Computed values

With BEEF-vdW, we obtain for Zr2S3Te (space group P3m1) a mean atomic volume of 27.0 A^3/atom.